DFT results

r2SCAN+rVV10 predicts that Mn substituting for Ti (next to 6 Pt, 4 Ti and 2 Zn) in Ti3Pt2Zn (Pmma) (1 in 12) (remark: doubtful) has a density of states within about 0.4 eV of the Fermi energy of 0.657 states/eV per atom, an electron spin polarization in an energy window around EF of 10.15 %, a net spin magnetisation per cell of 9.379 Bohr magnetons and a highest spin moment of any atom of 3.919 Bohr magnetons.
optB88-vdW predicts that W(Mo) (next to 6 Se) in Mo₃VSe₆Te₂ (Cm) (1 in every 6 substituted) has a density of states within about 0.4 eV of the Fermi energy of 0.503 states/eV per atom.
PBEsol predicts that Pd(Sc)⁰ (12-fold site) in Sc₅Pd₂Au (I4/mcm) (32-site supercell) has a density of states within about 0.4 eV of the Fermi energy of 1.086 states/eV per atom.
LDA gives Sb(Ti)⁰ in TiSbTe (C2/m) (30-site supercell) a density of states within about 0.4 eV of the Fermi energy of 0.411 states/eV per atom.